DFT results

## gas-phase reaction AlCl2(NHEt) → AlCl2 + NHEt
PBE0-D3(BJ) results
Al-N distance to the leaving ligand in the reactant: 1.747 Å
total Wiberg-Mayer bond order to the leaving ligand: 0.93
relaxed force constant of the bond that breaks: 427 N/m
Bader charge on the leaving ligand in the reactant: -0.77 e
electronic dissociation energy to unrelaxed fragments: 417 kJ/mol

## amorphous InGaZnO4 (cooled at 3 K/ps), O atom (bonded to 2 Ga and 1 Zn; 3.22 Å from the defect) at interstitial H (charge -1; as a hydroxyl; nearest metals Ga at 2.4 Å, Zn at 2.6 Å, Ga at 2.6 Å, In at 2.7 Å and In at 2.9 Å)
HSE06 on r2SCAN geometries results
remark: such values missed their lab check; a learned potential made the glass; metals trap two of the electrons, and in HSE06 such forms are almost never as stable as charge +1; includes a lasting rearrangement of the glass
quadrupole coupling C_Q of ¹⁷O: 5.35 MHz